Calculated properties

Formula, System, Method, Remark, Band position (harmonic approximation) [1/cm]
α-cristobalite SiO2(101) with a single-silanol density of 4.9 nm⁻², "band of the Si-O stretch of O bonded to Mo and Si (mixed with the Mo-O stretch of O bonded to Mo and Si; one mode per cell) at the reacting site after the step O-MoCl4* + BEt3 → O-MoEtCl3* + BEt2Cl (earlier: MoCl5 binds at O-H and loses Cl as HCl), 1.6 nm² cell", DFT (PBEsol), such values missed their lab check in r2SCAN+rVV10; the product may have lower forms, 990